Computed values

r2SCAN+rVV10 predicts that Tl2GeTeO6 (R3) has a magnetization M of 0.00 Bohr magnetons per atom.

DFT (r2SCAN) predicts that tetragonal CrAlSr₂AsO₃ (P4/nmm, tetragonal) has a magnetization M of 0.00 Bohr magnetons per atom.

DFT (r2SCAN) predicts that orthorhombic BiNiLa₂ (Pnma, orthorhombic) has a magnetization M of 0.00 Bohr magnetons per atom.

r2SCAN+U predicts that triclinic CrCaP₂O₇ (P1̄, triclinic) has a magnetization M of 0.00 Bohr magnetons per atom.

r2SCAN+rVV10 predicts that monoclinic TaSn₁₁Pb₄Te₁₆ (Cm, monoclinic) has a magnetization M of 0.09 Bohr magnetons per atom.

DFT (r2SCAN) gives monoclinic In₂Ni₂La (C2/m, monoclinic) a magnetization M of 0.00 Bohr magnetons per atom.

DFT (PBEsol) gives tetragonal Ni₅GeP (P4/mmm, tetragonal) a magnetization M of 0.00 Bohr magnetons per atom.

DFT (r2SCAN) predicts that monoclinic Ti₅CaBa₄O₁₅ (Cm, monoclinic) has a magnetization M of 0.00 Bohr magnetons per atom.